Calculated properties

* NH3-aided breaking of the Si-Si bond by H2O under aqueous conditions in silicon modeled as the cluster Si(SiH3)3-SiH3, 3 added explicit waters, c(etchant) = 1 mol/L, along the associative path: r²SCAN-D4/SMD//B3LYP-D4 (remark: this method missed its lab check) Gibbs energy change ΔG for forming the prereaction complex from the separated reactants at 25 °C 30.9 kJ mol⁻¹, ΔG_TS1 referenced to the separate reactants (Si–O bond making and H transfer, T = 25 °C) 82.5 kJ mol⁻¹, free energy of intermediate 1 (adduct) at 25 °C with respect to the separated reactants 74.5 kJ mol⁻¹, ΔG‡ of TS2 (Si–Si scission, 25 °C) measured from the separated reactants 107.6 kJ mol⁻¹, free energy of intermediate 2, with the bond cleaved and a new group on the centre, relative to the isolated reactants at 25 °C 90.0 kJ mol⁻¹, product-complex free energy at 25 °C, referenced to the free reactants -16.6 kJ mol⁻¹
* gallium zinc oxide (amorphous, 1 Ga per 1 Zn), mean spectrum of 8 random O atoms, melt-quench model no. 4, without defects, 1 eV smearing, energy calibration from the experimental ZnO peak position: r²SCAN with a full core hole (remark: such values missed their lab check; a learned potential made the glass) oxygen K-edge photoabsorption onset (defined by σ reaching 0.25 Mb) 532.42 eV, O K-edge XAS centroid (528–548 eV) 538.79 eV, O K-edge absorption peak energy (single peak) 534.9 eV
* aminated (001)-oriented monoclinic HfO2 with surface densities of 3.8 nm⁻² for bridging NH2 and 3.8 nm⁻² for bridging OH, F atom (in F2N; bonded to N; F-N 1.39 Å) of reacted NF3 (split into F2N (on N) and F (on Hf)), adsorbed at an areal density of 0.95/nm²: PBEsol ΔSCF on r²SCAN+rVV10 geometries (remark: its lab check passed, but had no case like this; the surface is metastable, as it has a lower form; other products may be lower; less sure, as electrons probably drifted into a level that the hole pulls down) F 1s core ionization energy (relative to the vacuum level of the surface with no adsorbate, calibrated using one experimental peak) 692.19 eV
* H-covered diamond(111), neutral S atom on C's site, 0.88 nm² cell: rev-vdW-DF2//r²SCAN+rVV10 (remark: r2SCAN+rVV10 missed its lab check; a carrier lies partly on the slab's underside; its electronic state is in doubt) E_seg(8→1) (negative = favourable) -5.61 eV, segregation energy to the fourth atomic layer, referenced to the eighth layer (negative if favorable) -0.30 eV, segregation energy from the eighth atomic layer to the top atomic layer, with that site's H gone to the gas as ½ H2 (negative if favourable) -5.96 eV
* diamond cubic elemental silicon, interstitial fluorine atom paired with substitutional carbon (F_i–C_Si), μ_tot(q = 0) = 1 μB, μ_tot(q = -1) = 0 μB, q = -1 in a metastable atomic configuration: hybrid DFT (HSE06) (remark: one charge is never the lowest (negative U); one charge would lose its carrier to a band) mass-weighted structural difference ΔQ = (Σ m_i ΔR_i²)^½ between charge states 0 and -1 2.03 amu^½ Å, largest atomic displacement between the 0 and -1 charge states 0.33 Å
* gaseous Ru(PF3)5⁻, doublet, anion of: pentakis(trifluorophosphine)ruthenium: ωB97X-D3(BJ) shortest centre–ligand Ru–P bond distance 2.164 Å, longest center-to-ligand Ru–P distance 2.579 Å, minimum P-Ru-P angle 86 °, max. bond angle P-Ru-P 179 °
* TaC in Fm-3m, Rh migration by the vacancy mechanism, on Ta's site, paired with a vacancy of Ta, rich limits set by the pure elements or spontaneous vacancies, ignoring other compounds: DFT (r2SCAN) (remark: this method missed its lab check; diffusion in real samples may be far faster) activation energy of diffusion with equilibrium vacancies, Ta-rich 6.92 eV, activation energy of diffusion with equilibrium vacancies, C-rich 6.29 eV
* thermal ALD of Pt on Pt(111) from Pt(CH3)2(CO)2, then NH3, doses: 10 Pa for 2 s then 100 Pa for 10 s, with 5 s purges: a mean-field microkinetic model on optB88-vdW//rev-vdW-DF2 (worse than guessing on published processes) (remark: this model missed its lab check; the model has no sink for the precursor's carbon, so any that stays limits growth; saturation is unsure, as dense layers rebuild the surface; no growth of Pt, with solid C favoured; that may be false, as this functional puts deposition too far uphill) net Pt deposition per ALD cycle at 100 °C 0.00 atoms/nm², net Pt deposition per ALD cycle at 200 °C 0.031 atoms/nm²
* MgAl2O4 spinel in Fd-3m, Sc on Al's site: hybrid DFT (HSE06) (remark: this charge state isn't settled) shortest Sc–O bond length, q = 0 2.05 Å, off-center displacement of Sc (charge state 0) 0.00 Å
* fluorite calcium difluoride, interstitial hydrogen atom paired with a sodium-for-calcium substitution (H_i–Na_Ca), charge 0, C2v symmetry, local vibrational mode: the highest of 4, an asymmetric F-H-F stretch: PBEsol at r²SCAN's lattice harmonic wavenumber ν̃ 1745 cm^-1
* a parallel bilayer of GeI2 in AbC AbC stacking, sites lettered from the bottom, anions in capitals: rev-vdW-DF2 (remark: not checked against measurements) valence-band maximum (VBM) vs. vacuum above the slab -5.985 eV, vacuum-aligned CBM (top-side vacuum reference) -3.954 eV
* amorphous In-Ga-Zn-O (In:Ga:Zn = 2:3:1), Zn atom (bonded to 4 O at 1.95 to 1.99 Å), defect-free quenched configuration #5: DFT (r2SCAN) (remark: such values missed their lab check; a learned potential made the glass) ⁶⁷Zn quadrupolar coupling constant C_Q 20.3 MHz, asymmetry parameter η of the electric field gradient tensor 0.68
* pyridine adsorbed on InP(100)-(2×2), ending in P dimers with one H each, coverage 0.72 × 10¹⁴ cm⁻², molecular state: RPBE-D3//r²SCAN+rVV10 (remark: not checked against measurements) E_ads (negative for stable adsorption) -0.56 eV
* gas-phase proton-transfer reaction Si(OCH3)4 + HCl → SiCl(OCH3)3 + CH3OH: r²SCAN-D4 on a saddle from the learned potential OrbMol-v2 (remark: not checked against measurements; DFT didn't confirm this saddle) electronic energy change from the separated reactants to the transition structure on the singlet potential energy surface 50.9 kJ mol⁻¹
* La2Si2O7 (amorphous), reaction Si-O + HF → Si-F + H-O of one molecule with one Si-O bond, at a representative 1.61 Å Si–O bond, attacked Si coordinated by 4 O, leaving O by 1 Si and 3 La at 94°, 96° and 145° to the bond: r²SCAN+rVV10 (remark: barely checked against measurements; a learned potential made the glass; other bonds change too; probably about 0.2 eV too low, to judge by coupled cluster on molecules; the search is unsure in glasses with a metal; includes the molecule's move from another atom, where it may react more easily; the attacked bond doesn't fully break) ΔE‡ relative to the molecule's lowest minimum beside the bond 1.21 eV
* ordered AlSb0.75As0.25 in P-43m, no. 215, boron-for-arsenic substitution (B_As), ordered compound, μ_i set to the pure elements: hybrid DFT (HSE06) (remark: not checked against measurements) ΔH_f (E_F = E_VBM + E_g/2) 3.04 eV, stable charge state q at midgap E_F -2 e, defect formation energy at the valence band maximum (q = -1) 4.00 eV, defect formation energy at the valence band maximum (q = -2) 4.46 eV
* cubic zinc-blende GaN with 4.17% of the cations substituted by Mg and 4.17% by Ge, fully relaxed, single Ga44Mg2Ge2N48 SQS: r²SCAN+rVV10 (remark: not checked against measurements) a-axis lattice constant 4.495 Å
* MoO2Cl2 on AlN(0001) where each top Al atom carries either OH (three in four) or H2O (one in four), coverage 1.00 × 10¹⁴ cm⁻², molecular state: RPBE-D3//r²SCAN+rVV10 (remark: not checked against measurements; the slab has an unscreened polarization field; the surface is metastable, as it has a lower form) E_ads (negative for stable adsorption) -0.56 eV
* ruthenium monosilicide in Pm-3m, no. 221, interstitial vanadium atom: DFT (r2SCAN) (remark: not checked against measurements; the lone guest isn't fully relaxed; it pushes an atom of Si off its site) E_sol(V) vs. bulk V 6.52 eV
* shorted capacitor of tetragonal (P4mm) BaTiO3 (001) on SrO-ended SrRuO3(001) and under TiN(001), 17 cation planes thick, ending in TiO2, cubic perovskite SrRuO3 and rock-salt TiN strained to fit the film, abrupt single-domain model, polarized away from the top interface, reached by spontaneous reversal from the opposite polarity: TASK on r²SCAN+rVV10 geometries (remark: the same calculation in HSE06 missed its lab check; the top electrode is strained by up to 6.1%; sensitive to spin; carriers spilled into the film in r2SCAN+rVV10, so barriers and fields reflect a pinned band edge, not the interface) E_C − E_F at the interface that the polarisation points away from 0.04 eV, n-type Schottky barrier with polarisation pointing towards the interface 0.15 eV, hole barrier height for polarization directed away from the interface 2.59 eV, hole injection barrier at the electrode to which the polarization points 2.47 eV
* elementary step CHCHCHCH* → CHCHCCH* + H* at the Hf/N-terminated (100) surface of HfN: harmonic transition-state theory on optB88-vdW//rev-vdW-DF2 (remark: the same calculation in rev-vdW-DF2 missed its lab check on barriers) log₁₀ of the forward rate constant k_f (s⁻¹) at 200 °C 1.0, log₁₀ of the forward rate constant k_f (s⁻¹) at 300 °C 3.2, log₁₀ of the forward rate constant k_f (s⁻¹) at 400 °C 4.8, log10 of the backward rate constant in site⁻¹ s⁻¹ at 300 °C and unit coverages 5.0
* Ru(0001), with a quarter layer of O in hcp hollows (2×2), band of the Mo-O stretch of O bonded to Mo and two Ru (one mode per cell) at the reacting site after the step MoO2Cl2 → MoO2Cl* + Cl*, 1.0 nm² cell: DFT-PBEsol (remark: the product may have lower forms) mean internuclear distance r of the bonds taking part in the stretch 1.921 Å
* α-Al2O3 in R-3c, C on Al's site next to La on Al's site, charge -1: DFT (r2SCAN) (remark: such values missed their lab check) initial-state chemical shift of the oxygen 1s binding energy, referenced to the perfect lattice, for the atom with the higher value of 2 distinct kinds lying 2.8 Å from the centre of the defect -0.86 eV, initial-state O 1s core-level binding energy shift relative to the pristine crystal for an atom 3.1 Å from the defect center -0.64 eV, initial-state O 1s core-level binding energy shift relative to the pristine crystal for an atom 3.4 Å from the defect center -0.63 eV, initial-state O 1s core-level binding energy shift relative to the pristine crystal for an atom 3.5 Å from the defect center -1.58 eV, initial-state O 1s core-level binding energy shift relative to the pristine crystal for an atom 3.8 Å from the defect center -0.77 eV, initial-state O 1s core-level binding energy shift relative to the pristine crystal for an atom 4.3 Å from the defect center -1.13 eV
* N vacancy near the pseudomorphic Al0.5Ga0.5N/GaN(0001) interface, 0.9 Å into the GaN from interface 2, the N face, (000-1), of GaN against Al0.5Ga0.5N, at a site bonded to 1 Al + 3 Ga, Fermi level at the VBM of GaN, against N2 molecules: HISS (remark: one site in one model; not checked against measurements) E_f (q = +3) -0.46 eV, E_f (q = +2) 0.58 eV, E_f (q = +1) 1.45 eV, E_f (q = 0) 5.13 eV, E_f (q = -1) 8.99 eV
* gas-phase ligand exchange between Sn(C2H5)Cl3 and Zn(C2H5)2 to form Sn(C2H5)2Cl2 and Zn(C2H5)Cl: PBE0-D3(BJ)//ωB97X-D3(BJ) (remark: not checked against measurements) Δ_rH(298 K) -80.5 kJ mol⁻¹
* zinc blende gallium monoarsenide in F-43m, no. 216, oxygen-for-arsenic substitution (O_As), M_tot = 0 μ_B at q = +1, M_tot = 1 μ_B at q = 0: DFT (r2SCAN) (remark: one charge is never the lowest (negative U); such energies were too low in their lab check) vertical photoionisation energy for electron release from charge state 0 0.58 eV, vertical emission energy for radiative hole capture at charge state 0 0.37 eV
* cluster-model (Si10, H-capped, (100)-like) edge SiH2-Si bond under oxidation by H2O2 with F⁻ in aqueous solution, nonconcerted oxidation, 3 additional explicit H₂O, 1 M preformed etchant complex: ωB97M-V/SMD//B3LYP-D4 (remark: this method missed its lab check; the change with temperature is unreliable) ΔG‡ at 80 °C (maximum rise in G from the reactants or any prior minimum) 108.2 kJ mol⁻¹, log10 of the reaction rate per bond in 1/s from the Eyring equation at 80 °C with the preassociated etchant complex at 1 M -3.1
* gas-phase dissociation Co(EtCp)(OH)⁺ → Co(OH)⁺ + EtCp: ωB97M-V//ωB97X-D3(BJ) (remark: not checked against measurements; a ground state's spin is unsure) dissociation energy (T = 0 K) 3.74 eV
* product complex of the gas-phase protonolysis Nb(N(CH3)2)5 + HCl → Nb(N(CH3)2)4Cl + HN(CH3)2, spin singlet: r²SCAN-D4//ωB97X-D3(BJ) (remark: not checked against measurements) relative enthalpy at 298 K (vs. separated reactants) -142.1 kJ mol⁻¹
* non-crystalline Ta2O5 confined between the (001) faces of two TiN electrodes, model's 17 N atoms bonded to five Ti in the electrode in a stack: PBEsol on r²SCAN geometries (remark: atoms' shifts narrowly missed their lab check; one small model of the interface) average initial-state N 1s core-electron binding energy shift (ΔCEBE) from the mean line in the electrode interior -0.42 eV, lower end of the range of initial-state N 1s XPS shifts relative to the mean line within the electrode -0.56 eV, maximum initial-state N 1s core-level shift relative to the mean line inside the electrode -0.29 eV
* 4H-SiC(000-1) surface with every top C atom bearing one H, once 1.0 HF/nm² have been adsorbed, periodic surface cell, 0.98 nm² in area: r²SCAN+rVV10 (remark: a rebuilt layer, which a real surface needn't reach; from a provisional projection; on the hexagonally stacked one of this polytype's two terraces) mean ICOHP per F–Si bond, added F with 1 Si neighbours -8.29 eV, mean fluorine–silicon bond order (ICOBI) for added fluorine bound to 1 Si 0.62
* LiF(100), ligand transfer F* + ZrCl4 → Cl* + ZrFCl3, which hands Cl to a top Li atom (originally bonded to 5 F), 1.18 nm² cell: ωB97M-V//r²SCAN+rVV10 (remark: r2SCAN+rVV10 missed its lab check on barriers; no saddle was found) activation energy from the adsorbed state 1.04 eV